Task: estimate the r2SCAN+rVV10 result for S_O near the interface of monolayer WS2 capped with amorphous HfO2 (6.0 Å deep in the a-HfO2 layer measured from interface 1, bonded to 3 Hf) (remark: one site in one model; one charge is only metastable; the same calculation in HSE06 missed its lab check).
Answer: thermodynamic charge transition level ε(+1/0) relative to the valence band maximum of monolayer WS2 -0.19 eV